DFT results

r2SCAN meta-GGA predicts that cubic HfTiMoPt [F-43m, no. 216] has a mean Hf Bader volume of 12.9 Å^3, a mean Ti Bader volume of 9.9 Å^3, a mean Mo Bader volume of 19.6 Å^3 and a mean Pt Bader volume of 23.9 Å^3.

r2SCAN meta-GGA predicts that YGeS [P4/nmm] has a mean Y Bader volume of 14.5 Å^3, a mean Ge Bader volume of 23.1 Å^3 and a mean S Bader volume of 25.2 Å^3.

r2SCAN meta-GGA gives ScZr5N6 [C2/m] a mean Sc Bader volume of 8.8 Å^3, a mean Zr Bader volume of 11.5 Å^3 and a mean N Bader volume of 12.9 Å^3.

r2SCAN meta-GGA predicts that orthorhombic Y3RuSi2 [Pnma, no. 62] has a mean Y Bader volume of 17.1 Å^3, a mean Ru Bader volume of 25.2 Å^3 and a mean Si Bader volume of 29.4 Å^3.